Within r2SCAN+rVV10, an In substitutional on Pb (In_{Pb}) (site 1 of 2) in monoclinic Pb3S2Te in C2/c (1 in 18) (remark: doubtful) is found to have a ΔE_sub of 0.45 eV.
Within r2SCAN+D3(BJ)-ATM, cubic TiIrCuAl in F-43m is found to have a computed electronic band gap of 0.00 eV.
Within r2SCAN+D3(BJ), a 2D form of monoclinic Bi2Sb4S3Te6 in Cm (2 layers) is found to have a harmonic mean of the directional hole effective masses of 0.517 m_e.
Within HSE, a Fe substitutional on Cd (Fe_{Cd}) in rhombohedral cadmium carbodiimide (CdCN2) in R-3m (1 in 13) (remark: doubtful) is found to have a computed largest energy gap near the Fermi level of 3.030 eV.
a GdFeO3-type YVO3(100) slab (8.4 Å film) was studied in GGA-PBEsol, where its work function equals 3.37 eV.
Within r²SCAN, a tetragonal Sc5Ru4Rh(101) slab in P4/mmm (9.3 Å film) is found to have a surface energy γ of 2.34 J/m2.
Within GAM, hexagonal HfZrN2 in P6_3/mmc (remark: doubtful: it includes the strain energy of another functional's geometry) is found to have a formation energy of -1.10 eV per atom.
A Cu substitutional on Pt (Cu_{Pt}) (next to 2 B) in hexagonal UPt4B in P6/mmm (12.5% Cu) was studied in GGA-PBEsol, where its electronic density of states near the Fermi level (within about 0.4 eV) equals 1.434 states/eV per atom, its spin polarization ratio near the Fermi energy equals 71.32 %, its net spin magnetization integrated over the cell equals 4.267 Bohr magnetons and its highest spin moment of any atom equals 2.022 Bohr magnetons.
Within r²SCAN, orthorhombic TaNb11 in Immm is found to have an electronic density of states near the Fermi level (within about 0.4 eV) of 1.378 states/eV per atom.
tetragonal NaBaAgSnSe4 in I-4 was studied in optB88-vdW, where its harmonic mean of the directional hole effective masses equals 0.880 m_e.
A neutral Pt-on-Co antisite (Pt_{Co}) in rhombohedral Sc2Co3Pt in R-3m (24-atom cell, from the pure elements) was studied in GGA-PBEsol, where its ΔEf equals -0.79 eV.
a tetragonal Sr4CaTe5(110) slab in I4/mmm (13.1 Å film) was studied in GGA-PBEsol, where its surface energy γ equals 0.32 J/m2.
A Mo substitutional on Nb (Mo_{Nb}) (6-fold site) in tetragonal Nb3B2 in P4/mbm (1 in 18) was studied in r2SCAN+SOC, where its ΔE_sub equals 0.41 eV.
cubic Sr2TiTaO6 in Fm-3m was studied in r²SCAN, where its electronic density of states near the Fermi level (within about 0.4 eV) equals 0.224 states/eV per atom.
A Pb substitutional on Ag (Pb_{Ag}) in tetragonal MgAg2SnSe4 in I-42m (1 in 10) was studied in r2SCAN+rVV10, where its ΔE_sub equals 0.54 eV.
Within HSE, a tetragonal Fe5Co2Pt2Ni(110) slab in P4mm (5.7 Å film) is found to have a computed electronic band gap of 0.00 eV.
Within HSE, tetragonal BaNiSnGe2 in I4mm is found to have an electronic density of states near the Fermi level (within about 0.2 eV) of 0.324 states/eV per atom.
Within r2SCAN+rVV10, a neutral Zn vacancy (site 3 of 3) in PdZn3 in C2/m (32-atom cell) is found to have an electronic density of states near the Fermi level (within about 0.4 eV) of 0.294 states/eV per atom.
Within r²SCAN, monoclinic Y4GaAsS2 in P2/m is found to have an a-axis length of 7.044 angstrom, a b lattice parameter of 3.973 angstrom and a cell length c of 7.046 angstrom.
Within GGA-PBEsol, a Sc substitutional on Ca (Sc_{Ca}) in orthorhombic C2A (Ca2Al2O5) in Ima2 (1 in 8) is found to have a computed largest energy gap near the Fermi level of 3.154 eV and a computed highest occupied to lowest unoccupied eigenvalue gap of 0.098 eV.
Within r2SCAN50, a neutral In vacancy defect (Vac_{In}) (next to 1 N) in monoclinic In3GaN2As2 in Cm (48-atom cell) is found to have a highest spin moment of any atom of 0.359 Bohr magnetons.
orthorhombic VCr2Fe6 in Immm was studied in MACE-MPA-0 (machine-learned potential), where its arithmetic mean of the Voigt and Reuss shear moduli equals 81.45 GPa, its E_Hill equals 211.4 GPa, its max. Γ phonon freq. (computed cell) equals 252.3 1/cm, its ν_VRH equals 0.298, its longitudinal sound velocity vl (polycrystalline) equals 6.103 km/s and its isotropic aggregate VS equals 3.274 km/s.
Within rMS-RPBEl, a neutral Ag vacancy defect (Vac_{Ag}) (site 1 of 2) in rhombohedral Y4Ag3Ga in R-3m (32-atom cell) is found to have an electronic density of states near the Fermi level (within about 0.4 eV) of 0.789 states/eV per atom.
A neutral Pt-on-La antisite (Pt_{La}) in monoclinic La2Pt8P in Cm (33-atom cell, from the pure elements) was studied in r²SCAN, where its ΔEf equals 5.77 eV.